Calculated properties

According to time-dependent r2SCAN, V2S5 (P1) has a main EELS peak energy (TDDFT) of 21.7 eV.